Within r2SCAN+rVV10 shifted to the HSE06 gap, C18H18N2O [P-1] is found to have a n(0) of 1.82, a clamped-ion dielectric permittivity ε(∞) of 3.30, an index of refraction at 589 nm of 1.89, a long-wavelength refractive-index anisotropy of 0.279, an optical anisotropy Δn (589 nm) of 0.362 and a νd of 13. KBi3O4I2 [Amm2, orthorhombic] was studied in r2SCAN shifted to the HSE06 gap, where its n(0) equals 2.34, its clamped-ion dielectric permittivity ε(∞) equals 5.47, its index of refraction at 589 nm equals 2.48, its long-wavelength refractive-index anisotropy equals 0.159, its optical anisotropy Δn (589 nm) equals 0.202 and its νd equals 12. Within r2SCAN shifted to the HSE06 gap, SrTcTeO6 [P312, trigonal] is found to have a n(0) of 1.97, a clamped-ion dielectric permittivity ε(∞) of 3.89, an index of refraction at 589 nm of 2.04, a long-wavelength refractive-index anisotropy of 0.203, an optical anisotropy Δn (589 nm) of 0.260 and a νd of 18. Within r2SCAN shifted to the HSE06 gap, Ca2MgAsP [Cmc21, orthorhombic] is found to have a n(0) of 2.72, a clamped-ion dielectric permittivity ε(∞) of 7.37, an index of refraction at 589 nm of 3.06, a long-wavelength refractive-index anisotropy of 0.032, an optical anisotropy Δn (589 nm) of 0.034 and an optical absorption edge at 1 μm⁻¹ (direct transitions only) of 2.40 eV. Within r2SCAN+U shifted to the HSE06 gap, Ti3O5 [Cmc21, orthorhombic] is found to have a n(0) of 2.36, a clamped-ion dielectric permittivity ε(∞) of 5.58, an index of refraction at 589 nm of 2.46, a long-wavelength refractive-index anisotropy of 0.259, an optical anisotropy Δn (589 nm) of 0.187 and an optical absorption edge at 1 μm⁻¹ (direct transitions only) of 1.57 eV. Experimentally, Ti3O5 (C2/m) has a refractive index of 2.19 (at 589 nm, least principal value). Within r2SCAN shifted to the HSE06 gap, Ba5(AsO4)2(SO4)S [Pm, monoclinic] is found to have a n(0) of 1.80, a clamped-ion dielectric permittivity ε(∞) of 3.24, an index of refraction at 589 nm of 1.83, a long-wavelength refractive-index anisotropy of 0.017, an optical anisotropy Δn (589 nm) of 0.020 and a νd of 39. CaCu3O4 [Pm-3n, cubic] was studied in r2SCAN shifted to the HSE06 gap, where its n(0) equals 2.62, its clamped-ion dielectric permittivity ε(∞) equals 6.86, its index of refraction at 589 nm equals 2.94, its optical absorption edge at 1 μm⁻¹ (direct transitions only) equals 2.79 eV, its calculated E_onset − Eg equals 0.39 eV and its optical absorption edge at 10 μm⁻¹ (direct transitions only) equals 2.87 eV. Within r2SCAN+rVV10 shifted to the HSE06 gap, C10H2F4O2S [P-1, triclinic] is found to have a n(0) of 1.80, a clamped-ion dielectric permittivity ε(∞) of 3.23, an index of refraction at 589 nm of 1.85, a long-wavelength refractive-index anisotropy of 0.534, an optical anisotropy Δn (589 nm) of 0.598 and a νd of 22.